DFT results

the transition state of the gas-phase protolysis SnCl2F2 + HF → SnClF3 + HCl (singlet path) was studied in ωB97X-D3(BJ), where its Sn-Cl distance (breaking bond) equals 2.57 angstrom, its Sn-Cl Mayer bond order (breaking bond) equals 0.58, its H-F distance (breaking bond) equals 1.23 angstrom, its H-F Mayer bond order (breaking bond) equals 0.35, its incipient Sn–F bond distance equals 2.04 angstrom and its Mayer bond order (MBO) of the Sn–F bond being formed equals 0.53.